{"compound": "AsBiLa6O12", "space_group": "#148", "method": "vdW-DF-cx", "remark": "doubtful: it includes the strain energy of another functional's geometry", "ΔH_mix relative to La3BiO6 (R-3) and La3AsO6 (R-3) [meV/atom]": -17.63}